Calculated properties

compound & symmetry & method & remark & La₃BiO₃–Lu₃BiO₃ mixing energy (C2/m endmembers as reference) [meV atom⁻¹] \\
\hline
Bi₂LaLu₅O₆ & Cm & r2SCAN & doubtful: the cell and its end members may not have kept one structure & 24.91 \\